First-principles data

* dimanganese nitride (Mn2N) [P-31m], spins parallel: WC mean atomic volume 9.5 Å3/atom
* HfK2HF5 [Amm2]: DFT (PBEsol) mean atomic volume 13.2 Å3/atom
* ZrWN2 [P-6], -1% biaxial strain in the (0001) plane: DFT (r2SCAN) DOS within ~0.4 eV of EF 0.161 states/eV per atom, strain energy per atom 4.844 meV atom⁻¹, mean in-plane stress σ∥ (positive = tensile) -6.315 GPa
* AuGdOSe [P4/nmm]: DFT (r2SCAN) mean atomic volume 18.6 Å3/atom
* molybdenum diarsenide (MoAs2) [Cmc21], +2% biaxial strain in the (001) plane: hybrid DFT (HSE06) calculated bandgap energy 0.00 eV [measured: unstrained MoAs2 (C2/m): band gap 0 eV (a metal, no gap)]
* C4N5Se3 [P-1], +2% biaxial strain in the (001) plane: r2SCAN+D3(BJ) (remark: doubtful: the average over energy may be far from the value at the Fermi level itself, and can even change the other way) DOS within ~0.4 eV of EF 0.194 states/eV per atom
* ZnHg3Mg2S6 [P3m1], at 2 GPa: DFT (r2SCAN) hole effective mass (harmonic mean over directions) 0.402 mₑ
* SnGeSc4Se8 [R3m]: DFT (PBEsol) hole effective mass (harmonic mean over directions) 0.743 mₑ, median energy of optical transitions 2.905 eV